Calculated properties

HSE06+D3 predicts that K5(NO2)(OH)4 in P1 has an atomic volume of 14.7 Å^3/atom. DFT (r2SCAN) gives LiLu2S4 in Fd-3m an atomic volume of 23.1 Å^3/atom.